Ir₃Ga₂Al (space group #123), Sn-on-Ga substitution (Sn_{Ga}), 1 in 8
functional: LDA (VWN)
remark: doubtful: the average over energy may be far from the value at the Fermi level itself, and can even change the other way
D(E) averaged from about 0.4 eV below to about 0.4 eV above EF: 0.282 states/eV per atom

MgYTl (space group #189), (101̄0) slab, 6.5 Å film
functional: r2SCAN meta-GGA
surface energy γ: 1.27 J m-2

La₂SbSe (space group #166)
functional: DFT (PBEsol)
remark: without LO-TO splitting
maximum zone-center phonon frequency (no LO-TO splitting): 162 cm-1

InAu₂Bi (space group #6)
functional: r2SCAN meta-GGA
length of lattice vector a: 4.108 angstrom
b-axis length: 4.109 angstrom
cell length c: 5.725 angstrom

Ag₂Zn₂Sn (space group #127), Li-on-Zn substitution (Li_{Zn}), 1 in 12
functional: r2SCAN+D3(BJ)-ATM+SOC
remark: doubtful: it includes the strain energy of another functional's geometry
substitution energy: -0.73 eV

Mg₂GaIn₃O₈ (space group #160)
functional: DFT (PBEsol)
hole eff. mass (directional harmonic avg.): 1.350 m_e
median ħω of optical transitions: 8.034 eV

K₂MnH₆ (space group #225), (110) slab, 8.6 Å film
functional: DFT-LDA
CBM depth below vacuum: 3.74 eV

Ca₃La₂ (space group #166)
functional: r2SCAN+SOC
remark: doubtful: it includes the strain energy of another functional's geometry
E_form: 0.02 eV/atom

Ta₃Nb₃AsP₅ (space group #1), neutral Ta vacancy (V_{Ta}) (next to 2 As and 4 P), 48-atom cell
functional: DFT (PBEsol)
theoretical HOMO-LUMO energy gap ΔEHL: 0.000 eV

CsTlTeSe₂ (space group #12)
functional: r2SCAN meta-GGA
length of lattice vector a: 14.87 angstrom
b-axis length: 5.423 angstrom
cell length c: 11.82 angstrom
volumetric mass density: 5.562 g/cm³
mean NN distance: 2.958 angstrom
angle β between the conventional lattice vectors a and c: 128.7 deg

NbFeP (space group Pnma)
functional: PBEsol+DMFT
largest long-lived d-shell local moment in the paramagnetic state: 0.122 Bohr magnetons
max. d-shell μ_inst: 1.703 Bohr magnetons
quasi-particle mass in units of the bare band mass: 1.247

NbSe₂ (space group #194), Y-on-Nb substitution (Y_{Nb}) (site 2 of 2), 1 in 12
functional: r2SCAN+D3(BJ)
length of lattice vector a: 3.523 angstrom
cell length c: 24.95 angstrom
average nearest-neighbor distance at the 6-coordinate dopant site: 2.790 angstrom
change in cell volume per atom: 2.856 %